Compound, Space group, Case, Theory, Remark, Result
trigonal Y2NH2, #164, -, "r2SCAN+D4, for the best-conducting or the mean polarisation", -, threshold energy for interband transitions to give ε″ = 1 (most conductive or averaged polarisation) 0.96 eV
monoclinic Ca2CrRuO6, #14, -, PBEsol with ACBN0's U's, -, site-averaged ACBN0 Hubbard correction U for the p manifold of the anion with the highest electronegativity 7.4 eV
ZrTi2O, Cmmm, spin-orbit: if heavy, anisotropic Eliashberg theory in r2SCAN, -, "anisotropic Migdal–Eliashberg critical temperature T_c (r²SCAN, SOC-corrected where applicable) 0.2 K"
hexagonal K2Cu2SeS, #187, start: HSE06, G0W0@HSE06, -, smallest direct quasiparticle gap from G0W0 on top of HSE06 1.70 eV; E_g^dir − E_g (HSE06+G0W0) 0.00 eV
SrAl2C2, P-3m1, -, r2SCAN, -, total magnetic moment per atom 0.00 μB per atom
Cs3Ti2S2Br7, Cmcm, -, r2SCAN with independent particles and HSE06's gap, -, spread in the absorption edge across light polarizations 0.31 eV; independent-particle electronic dielectric constant 4.31; theoretical maximum solar cell efficiency for a film 500 nm thick 12.8 %; absorption coefficient at 589 nm 0.00 per μm
HfB2O5, P21/c, -, r2SCAN, -, total magnetic moment per atom 0.00 μB per atom
rhombohedral Zr2CoNiGeSb, #160, "(10-14)-oriented surface, non-spin-polarized", r2SCAN, may be polar, E_surf 2.06 J/m²
orthorhombic AuSi2As2P, #36, -, HSEsol, -, cell volume per atom 20.4 Å3/atom
trigonal BaLaY3Si3O13, #147, (0001)-oriented surface, r2SCAN, may be polar, E_surf 1.39 J/m²
cubic Lu3YO6, #206, -, r2SCAN, -, rigidity modulus 73 GPa; tensile modulus 189 GPa
rhombohedral HoAl3, #166, -, r2SCAN, -, ΔE_f -0.47 eV/atom